[RPBE//rev-vdW-DF2] the reaction HI* → H* + I* on Al-terminated θ-CuAl2(001): activation barrier from the adsorbed reactant = 0.14 eV, energy of the transition state relative to the gas-phase reactant = 0.14 eV
[CCSD(T)//ωB97X-D3(BJ)] gas-phase dissociation SiMe3(vinyl) → SiMe3 + C2H3 (remark: not checked against measurements): bond dissociation energy at 0 K = 4.30 eV